Calculated properties

Within r2SCAN, one H atom captured in an O vacancy in a-InGaSnO_x (In:Ga:Sn = 4:1:1) (charge -1, with H bonded to In at 1.84 Å, In at 2.13 Å, and 2.65 Å from the nearest O) (remark: a learned potential made the glass; this method's wavenumbers just missed their lab check) is found to have a highest-frequency H vibrational mode (harmonic) of 1426 1/cm and a Bader charge of the hydrogen atom of -0.46 e.